Calculated properties

Task: estimate the PET-OMat-S (machine-learned potential) result for the TaNb₂Al₉ (100) surface (C2/m) (d_slab = 8.6 Å).
Answer: specific surface energy 2.06 J m⁻²

Q: What does EAM (force field) give for Co₂Ni₃ (I4/mmm)?
A: The elastic tensor component C44 is 115.0 GPa, the Poisson's ratio (Voigt–Reuss–Hill average) is 0.314, the polycrystalline longitudinal elastic wave velocity v_l is 5.635 km s⁻¹, the speed of sound (shear waves, polycrystal) is 2.933 km s⁻¹ and the Debye temperature (elastic) is 439.4 K.

Task: estimate the LDA result for a neutral Se vacancy (site 3 of 7) in TiPt3SSe7 (Cm) (24-atom cell, from the pure elements) (remark: doubtful: it includes the strain energy of another functional's geometry).
Answer: energy of formation 1.94 eV

Q: What does PBEsol give for the (010) surface of BiSO3F (P21/m) (14.2 Å film)?
A: The ionization energy is 6.25 eV.

Task: estimate the PBEsol result for the Ni₆Zn₂C (111) surface (Fm3̄m) (d_slab = 4.2 Å).
Answer: work function Φ 5.20 eV

Task: estimate the PBEsol result for a Cu_Co center (site 4 of 7) in Co₇Pd₂Ni (P3m1) (14.3% Cu-doped).
Answer: mean density of states in a window of roughly ±0.4 eV centred on E_F 0.960 states/eV per atom, spin polarisation in the vicinity of the Fermi level -59.58 %, total magnetic moment per cell 11.28 Bohr magnetons and largest atomic spin magnetic moment 1.819 Bohr magnetons

Task: estimate the PBEsol result for a Sb_Se⁰ center (site 1 of 2) in La₄SnSbSe₂ (P2/m) (32-atom host supercell).
Answer: mean density of states in a window of roughly ±0.4 eV centred on E_F 0.374 states/eV per atom

Q: What does PBEsol give for the Fe₃Ge₂ (101̄1) surface (R3̄m) (d_slab = 12.5 Å)?
A: The specific surface energy is 1.72 J m⁻².

Task: estimate the AM05 result for Sn substituting for Al in β-Al2TiO5 (Cmcm) (1 in 12).
Answer: largest atomic spin magnetic moment 0.253 Bohr magnetons

Q: What does PBEsol give for Pb substituting for Si in PtGaSi (F-43m) (1 in 8)?
A: The mean density of states in a window of roughly ±0.4 eV centred on E_F is 0.308 states/eV per atom.

Task: estimate the PET-OMAD-S (machine-learned potential) result for a Ge_In center in HfPdIn₂ (P4/mmm) (on 1 of 16 sublattice sites).
Answer: energy of substitution 0.07 eV

Task: estimate the N12 result for a V_Zr⁰ center (site 1 of 3) in Hf₂Zr₄CN₅ (Pmmm) (48-atom host supercell).
Answer: mean density of states in a window of roughly ±0.4 eV centred on E_F 0.289 states/eV per atom

Q: What does HSE06 give for a Sn_Ca center (site 2 of 2) in Ca₃V₂O₈ (C2/m) (on 1 of 12 sublattice sites)?
A: The energy of substitution is 4.81 eV.

Q: What does PET-OMat-S (machine-learned potential) give for NbIrIn (P6̄2m)?
A: The elastic tensor component C44 is 66.57 GPa, the Poisson's ratio (Voigt–Reuss–Hill average) is 0.333, the polycrystalline longitudinal elastic wave velocity v_l is 4.648 km s⁻¹, the speed of sound (shear waves, polycrystal) is 2.326 km s⁻¹ and the Debye temperature (elastic) is 298.8 K.

Q: What does r²SCAN+SOC give for TiTaNb₆ (Amm2)?
A: The mean density of states in a window of roughly ±0.4 eV centred on E_F is 1.373 states/eV per atom.

Q: What does PBEsol give for a Ba_K center (site 2 of 2) in ordered KLi₂As₀.₅Sb₀.₅ (Pmm2) (on 1 of 8 sublattice sites) (remark: doubtful: the moment doesn't fit the electron count, so bands are partly filled on this k-mesh)?
A: The total magnetic moment per cell is 0.602 Bohr magnetons and the largest atomic spin magnetic moment is 0.073 Bohr magnetons.

Q: What does LDA give for a V_Se⁰ center (site 3 of 4) in Hg₂Zn₅Se₇ (Imm2) (28-atom host supercell)?
A: The calculated widest DOS gap near the Fermi level E_F is 0.851 eV and the calculated E_gap (HOMO-LUMO) is 0.851 eV.

Q: What does PET-OMAD-S (machine-learned potential) give for a neutral Zn-on-Hg antisite (site 2 of 3) in Hg3Zn3Se2Te4 (Pmm2) (24-atom cell, from the pure elements)?
A: The energy of formation is -0.67 eV.

Q: What does HSE06 give for an Y_Hf center in Hf₃Zn₃N (Fd3̄m) (on 1 of 12 sublattice sites) (remark: doubtful: the average over energy may be far from the value at the Fermi level itself, and can even change the other way)?
A: The mean density of states in a window of roughly ±0.4 eV centred on E_F is 0.478 states/eV per atom.

Task: estimate the r²SCAN+rVV10 result for CsTiSe₂ (C2/c).
Answer: heat of formation -1.47 eV atom⁻¹

Q: What does r²SCAN+rVV10 give for the Fe₄Rh₅Cu (101) surface (P4/mmm) (d_slab = 5.8 Å) (remark: doubtful: it includes the strain energy of another functional's geometry)?
A: The specific surface energy is 2.80 J m⁻².

Task: estimate the PBEsol+DMFT result for the (11-20) surface of Ti4CuAl3 (R3m) (4.3 Å film).
Answer: maximum dynamically screened moment of a d shell in the paramagnetic state 0.646 Bohr magnetons, largest instantaneous d-shell moment m_inst 1.759 Bohr magnetons and quasiparticle mass enhancement 1.389

Q: What does rVV10 give for an atomically thin sheet of Hf₂VTe₆ (C2/m) (1 ML)?
A: The mean density of states in a window of roughly ±0.2 eV centred on E_F is 0.527 states/eV per atom, the spin polarisation in the vicinity of the Fermi level is 69.60 % and the largest atomic spin magnetic moment is 1.666 Bohr magnetons.

Q: What does r2SCAN give for the (110) surface of Sr2AgZn (P4/mmm) (10.9 Å film)?
A: The mean density of states in a window of roughly ±0.2 eV centred on E_F is 0.811 states/eV per atom.